Calculations on trigonal IrAgTlBr6 (#149) with r²SCAN+rVV10 yield a V/N of 30.2 Å3/atom.

With r²SCAN+U+rVV10, we obtain for TlFeScCl6 (C2) an electron density-of-states effective mass of 7.4 m0, an effective DOS Nc (T = 300 K) of 5e+20 cm^-3, an energy of the next same-spin conduction band above the lowest conduction band of 0.03 eV, a valence-band density-of-states effective mass of 19 m0, an effective valence band density of states (300 K) of 2.1e+21 cm^-3 and a separation of the two highest valence bands in the VBM spin channel of 0.37 eV.

Calculations on orthorhombic Rh2BaSi (#59) with r2SCAN meta-GGA yield a main component Vzz of the EFG tensor at Ba of -13.9 ×10²¹ V/m², an EFG asymmetry parameter η at the Ba site of 0.92, a Ba quadrupolar coupling constant CQ (absolute value) of 79.4 MHz, a highest nuclear quadrupole resonance frequency of barium of 45.0 MHz, a main component Vzz of the EFG tensor at Rh of -6.93 ×10²¹ V/m² and an EFG asymmetry parameter η at the Rh site of 0.65.

With r²SCAN+rVV10, we obtain for monoclinic Er2PmK3Te6 (#12) a me* along b of 0.41 m0, an effective mass of electrons along the crystallographic a axis of 0.41 m0 and an out-of-plane (⊥ ab) electron effective mass m* of 0.74 m0.

Calculations on monoclinic Al3PdY3 (#12) with r2SCAN meta-GGA yield a heat of formation of -0.63 eV atom⁻¹.

Calculations on MgSiAsP (Cc) with r2SCAN meta-GGA yield a bulk-to-shear modulus ratio of 2.07, a longitudinal acoustic velocity of 6.31 km/s, a S-wave velocity VS of 3.42 km/s, a Debye-averaged speed of sound of 3.82 km/s, a Debye temperature (ΘD) of 405 K and a lower limit of lattice thermal conductivity of 0.93 W/m-K.

Calculations on tetragonal CuAg2GeSe4 (#82) with r2SCAN meta-GGA yield a L* (CIELAB colour) of 54, an a* of 2, a color parameter b* of 3 and a metric chroma C*ab of 3.

Calculations on YNbCo4B4 (P4/mmm) with r2SCAN meta-GGA yield an Y 4d partial density of states at the Fermi level per eV per Y atom of 0.41, a Nb 4d partial density of states at the Fermi level per eV per Nb atom of 1.17, a Co 3d partial density of states at the Fermi level per eV per Co atom of 0.85 and a B 2p partial density of states at the Fermi level per eV per B atom of 0.17.

With r2SCAN meta-GGA, we obtain for trigonal ordered Hf0.5Zr0.5As (#164) a compression modulus of 130 GPa.

With r2SCAN meta-GGA, we obtain for orthorhombic Ag6InO11N (#42) a mean Ag Bader volume of 15.6 Å3, a mean In Bader volume of 12.2 Å3, a mean N Bader volume of 5.8 Å3 and a mean O Bader volume of 11.9 Å3.

Calculations on orthorhombic PtSc4Ge3 (#25) with r2SCAN meta-GGA yield a mean Sc Bader volume of 11.6 Å3, a mean Pt Bader volume of 29.1 Å3 and a mean Ge Bader volume of 25.9 Å3.

Calculations on hexagonal Sn2Al3RhY3 (#189) with r2SCAN meta-GGA yield an ωp of 2.94 eV, a vF,rms of 5.25 ×10⁵ m/s, an interconnect figure of merit ρλ of 30.7 ×10⁻¹⁶ Ω m², a minimum plasma frequency of 2.86 eV, a highest plasma frequency ωp in any direction of 3.09 eV and a ρ × λ (best axis) of 25.2 ×10⁻¹⁶ Ω m².

With r2SCAN meta-GGA, we obtain for tetragonal Cr2SrAs2 (#139) a mean Sr Bader volume of 19.4 Å3, a mean Cr Bader volume of 13.8 Å3 and a mean As Bader volume of 28.7 Å3.

With r2SCAN meta-GGA, we obtain for HfNbAg (P4/nmm) a number of 5d electrons per hafnium atom in filled states of 3.0, a Hf 5d-band center vs. EF (occupied states) of -1.84 eV, a number of 4d electrons per niobium atom in filled states of 4.3, a Nb 4d-band center vs. EF (occupied states) of -1.61 eV, a number of 4d electrons per silver atom in filled states of 9.7 and an Ag 4d-band center vs. EF (occupied states) of -5.44 eV.

With r²SCAN+rVV10, we obtain for Ca5GeBr12 (C2/m) a number of 4s electrons per germanium atom in filled states of 2.0, a centre of gravity of the occupied Ge 4s states with respect to the top of the valence band of -5.87 eV, a number of 4p electrons per germanium atom in filled states of 1.6, a number of 4p electrons per bromine atom in filled states of 5.6 and a centre of gravity of the occupied Br 4p states with respect to the top of the valence band of -1.94 eV.

With r2SCAN meta-GGA, we obtain for monoclinic PdY2Ge2 (#12) a closest Pd–Ge contact distance of 2.52 angstrom and a closest Y–Ge contact distance of 2.97 angstrom.